theta-phase CuAl2, (112)[1-10] symmetric tilt GB, Zr on Al site, on the Al site under the strongest compression, 1 solute/0.83 nm² | r2SCAN (remark: not checked against measurements) | segregation energy from a substitutional site in bulk CuAl2 (negative if bound) 0.67 eV
P in place of Al at the coincident-lattice interface between the Al-terminated (001) face of θ-CuAl2 and the Ta-terminated (0001) face of WC-type TaN, solute occupying the most open Al site, one per 1.08 nm², surface cells matched 3:15, rotated by 15°, TaN strained 0.1% and -3.7% | r2SCAN (remark: not checked against measurements; an idealized interface, with no sites tried inside the TaN) | segregation energy from a substitutional site in bulk CuAl2 (negative if bound) -0.45 eV
Cu-site Zr at the Al-terminated θ-CuAl2(001)–BLG coincidence interface, one solute per 1.08 nm² of interface, 3:20 surface-cell match, rotation angle 15°, graphene under 3.5% and -0.4% in-plane strain | RPBE+D4 (remark: not checked against measurements; an idealized interface, with no sites tried inside the graphene; a lower, rearranged form isn't counted; its dispersion energy is unsure; its electronic state is unsure) | segregation energy from a substitutional site in bulk CuAl2 (negative if bound) (most stable site) -1.64 eV